wurtzite GaN (P6₃mc), Fe-F pair (Fe_Ga–Fᵢ), charge -1, spin 5/2, about Cs symmetry, nucleus: Ga with 4 N at 1.94 to 1.96 Å, 3.2 Å from the atom with the most spin, mean of 3 alike by HSE06 => CQ(⁶⁹Ga) -2.85 MHz, quadrupole asymmetry parameter 0.70, integrated spin magnetization in the atom's Voronoi volume 0.008 electrons, s-orbital spin population in the atom's PAW sphere 0.002 electrons, PAW-sphere p spin population of the atom 0.004 electrons, d-projected spin magnetization within the atom's PAW sphere 0.003 electrons